Task: estimate the r2SCAN+rVV10 result for the reaction O-Hf(C5H5)(NMe2)2* + H2O2 → O-Hf(C5H5)(NMe2)(OOH)* + HNMe2 (co-reactant's ligand exchange; following O-H* + HfCp(NMe2)3 → O-Hf(C5H5)(NMe2)2* + HNMe2; the grafted Hf is bonded to one O of the surface) on OH-terminated α-cristobalite SiO2(101), 4.9 single SiOH/nm² (1.63 nm² slab cell) (remark: this method missed its lab check on barriers; a barrierless path may exist).
Answer: activation barrier relative to the adsorbed state 0.28 eV, transition-state energy relative to the separated reactants -0.53 eV, backward barrier from the adsorbed products 0.76 eV and Ea,overall incl. desorption (largest energy increase from any state to a later one) 0.70 eV

Q: What does r2SCAN+rVV10 give for the reaction N-H* + SiH(NMe2)3 → N-SiH(NMe2)2* + HNMe2 (first ligand exchange) on Si(100)-2×1 surface with one NH2 and one H per dimer and all NH2 groups aligned on one side of the row (periodic cell with a 1.18 nm² cross section) (remark: this method missed its lab check on barriers)?
A: The energy barrier relative to the adsorbed reactants is 1.22 eV, the transition-state energy relative to the separated reactants is 0.58 eV, the backward activation energy from the adsorbed product complex is 1.33 eV and the overall ΔE‡ including the desorption step (greatest rise from any state to any that follows it) is 1.22 eV.

Q: What does RPBE//r2SCAN+rVV10 give for the etch step Cl2(g) → Cl (on a further Si) + Cl (on a further Si), with the surface's Ge-Si and Ge-Si parted (the first reaction of Cl2 near the Ge-Ge back bond of (*Ge)2(*SiH)GeH) on H-terminated Si0.5Ge0.5(100)-(2×1) surface with one H per dimer atom (lateral cell area of 1.22 nm²) (remark: r2SCAN+rVV10 missed its lab check on barriers; a lower path may exist; another bond may react more easily; one random arrangement of the alloy; the path was followed in a higher electronic state)?
A: The activation barrier relative to the adsorbed state is 0.39 eV, the transition-state energy relative to the separated reactants is 0.45 eV, the activation energy of the reverse reaction, measured from an intermediate is 1.63 eV and the overall energy barrier (largest energy rise from any state to any later state) is 0.53 eV.